DFT results

Task: estimate the DD-r²SCAN result for hafnium-site lutetium in ferroelectric orthorhombic hafnia (N↑ − N↓ equivalent to 2 μB at q = +1 and 1 μB at q = 0) (remark: the same atoms are lower as another defect; such values missed their lab check).
Answer: vertical emission energy for recombination of a conduction band electron with the defect in charge state +1 4.71 eV and Franck-Condon photoionization energy for hole release from charge +1 2.17 eV